First-principles data

According to r²SCAN, orthorhombic BaHfZrOs3PtAl2 (Pmmn, no. 59) has a cell volume per atom of 19.7 Å³ per atom. At the PBEsol level, tetragonal BaLaPd4GeSi3 (P4/nmm, no. 129) shows a K0 of 76 GPa.